A N dopant on an O site in orthorhombic LiH₂OCl (Pmma) (on 1 of 8 sublattice sites) was studied in PBEsol+D3(BJ) (remark: doubtful: it includes the strain energy of another functional's geometry), where its ΔE_sub equals 4.32 eV.

Within MACE-MPA-0 (machine-learned potential), S substituting for O (site 2 of 3) in BaNbP2O8 (C2/m) (1 in 24) is found to have a ΔE_sub of 2.84 eV.

Within HSE06 hybrid DFT, an In dopant on an Au site in A15 AuV₃ (on 1 of 8 sublattice sites) is found to have a ΔE_sub of 0.48 eV.

A P dopant on a N site (4-fold site) in rhombohedral sodium azide (on 1 of 39 sublattice sites) was studied in DFT (PBEsol), where its ΔE_sub equals 1.19 eV.

Within HSE06 hybrid DFT, an In dopant on a Ge site in orthorhombic Ag₂GeSiTe₄ (Fmm2) (on 1 of 4 sublattice sites) (remark: doubtful: it includes the strain energy of another functional's geometry) is found to have a ΔE_sub of -0.69 eV.

A Hg dopant on a Cd site (site 2 of 3) in trigonal Cd₇MgS₈ (P3m1) (on 1 of 14 sublattice sites) was studied in MACE-MPA-0 (machine-learned potential), where its ΔE_sub equals 1.04 eV.

A P dopant on a S site in rhombohedral SnPb₄SSe₄ (R3m) (on 1 of 4 sublattice sites) was studied in r2SCAN+SOC (remark: doubtful: it includes the strain energy of another functional's geometry), where its ΔE_sub equals 1.48 eV.

Within r2SCAN meta-GGA, a Sn dopant on a Bi site in orthorhombic BiAuKRb (Ama2) (on 1 of 8 sublattice sites) is found to have a ΔE_sub of 0.85 eV.